DFT results

Calculations on hexagonal Ni₂Sb₂Te [#186] with r²SCAN yield a density of 7.91 g/cm³, an energy above competing phases of 48 meV/atom, a cohesive energy of 3.51 eV/atom and a states at Fermi level of 0.61 per eV per atom.
Calculations on rhombohedral CuGaAl [#166] with r²SCAN yield a density of 5.66 g/cm³, an energy above competing phases of 4 meV/atom, a cohesive energy of 3.60 eV/atom and a states at Fermi level of 0.27 per eV per atom.
Calculations on hexagonal ErOsSi [#189] with r²SCAN yield a density of 12.58 g/cm³ and a states at Fermi level of 0.261 per eV per atom.
Calculations on CrNiP [Pnma] with r²SCAN yield a density of 6.62 g/cm³, an energy above competing phases of -121 meV/atom, a cohesive energy of 4.45 eV/atom and a states at Fermi level of 0.15 per eV per atom.
With r²SCAN+rVV10, we obtain for monoclinic BaSnOI₂ [#12] a density of 5.34 g/cm³, an energy above competing phases of 88 meV/atom and a cohesive energy of 4.04 eV/atom.
Calculations on orthorhombic Ba₂PdAu [#38] with r²SCAN yield a density of 7.44 g/cm³, an energy above competing phases of -9 meV/atom, a cohesive energy of 3.59 eV/atom and a states at Fermi level of 0.56 per eV per atom.
With r²SCAN, we obtain for cubic ScAu₂Sn [#225] a density of 11.81 g/cm³, an energy above competing phases of 108 meV/atom, a cohesive energy of 4.11 eV/atom and a states at Fermi level of 0.33 per eV per atom.
Calculations on monoclinic ThCO [#12] with r²SCAN+D4 yield a density of 9.42 g/cm³, an energy above competing phases of 107 meV/atom and a states at Fermi level of 0.26 per eV per atom.